{"formula": "1T-VS2", "sg": "P-3m1, #164", "case": "-1.5% biaxial strain in the (10-10) plane", "xc": "LDA", "density of states within about 0.2 eV of the Fermi energy [states/eV per atom]": 0.714, "average Fermi velocity [10⁵ m/s]": 3.247}
{"formula": "In2PbC", "sg": "P63/mmc", "case": "on the lattice of In2SnC", "xc": "GGA-PBEsol", "bulk modulus B_0 [GPa]": 87}
{"formula": "Cd2SnGeP4", "sg": "Aem2", "xc": "HSE06", "remark": "doubtful: it includes the strain energy of another functional's geometry", "ΔE vs. I-4 order [meV/atom]": 32.22}
{"formula": "V6NO", "sg": "R-3", "xc": "BLYP", "density of states within about 0.2 eV of the Fermi energy [states/eV per atom]": 0.875}
{"formula": "AgInAl2O4", "sg": "P-6m2, #187", "xc": "N12", "remark": "doubtful: the gap is so narrow that the bands may be crossed or inverted", "calculated VBM–CBM gap [eV]": 0.07}
{"formula": "Cu2MnGa", "sg": "Fm-3m, #225", "xc": "r2SCAN-L", "atomic volume [Å³/atom]": 13.0}
{"formula": "Pd4AuAgSn4", "sg": "Pm, #6", "xc": "r²SCAN", "heat of formation [eV atom⁻¹]": -0.35}
{"formula": "ordered Hf0.75Zr0.25O2", "sg": "I-42m, #121", "xc": "r²SCAN", "unit-cell parameter a [Å]": 5.067, "lattice parameter c [Å]": 10.42, "density ρ [g cm⁻³]": 9.371, "average nearest-neighbour interatomic distance [Å]": 2.060, "minimum first-shell distance around Zr [Å]": 2.073, "longest Zr–neighbour distance in the first coordination sphere [Å]": 2.073}